First-principles data

compound	system	functional	remark	activation barrier from the separately adsorbed reactants [eV]
reaction Rh(hfac)(CO)2* + O* → Rh(CO)2* + CF3C(O)2CHC(CF3)O* on Rh(211) precovered with 5.6 O per nm²	1.78 nm² cell, hfac: hexafluoroacetylacetonate	RPBE//rev-vdW-DF2	the layer rearranges into a higher form than its reference, and a lower one may exist; the barrier may be too low, as DFT didn't follow the whole path; DFT didn't follow the whole path	1.83